Computed values

PBE+U predicts that CsMn₂Ta₃O₁₀ in P4/mmm has a unit-cell parameter a of 3.940 angstrom and a lattice constant c of 15.39 angstrom. PBE gives a two-dimensional crystal of TaS₂ a unit-cell parameter a of 3.382 angstrom, a mean distance to the closest neighbouring atom of 2.482 angstrom and a vertical height h between the lowest and highest atoms of 3.066 angstrom. PBEsol predicts that GeC in Cm has a unit-cell parameter a of 10.11 angstrom, a unit-cell edge length b of 2.932 angstrom, a lattice constant c of 6.882 angstrom, a density of 5.743 g/cm^3, a mean distance to the closest neighbouring atom of 1.847 angstrom and a conventional-cell β of 106.4 degrees. PBE gives W₃Al in Immm (+1.2% uniaxial strain along [001]) a unit-cell parameter a of 3.186 angstrom, a unit-cell edge length b of 4.450 angstrom, a lattice constant c of 8.959 angstrom, a density of 15.13 g/cm^3, a mean distance to the closest neighbouring atom of 2.697 angstrom and a minimum first-shell distance around Al of 2.737 angstrom.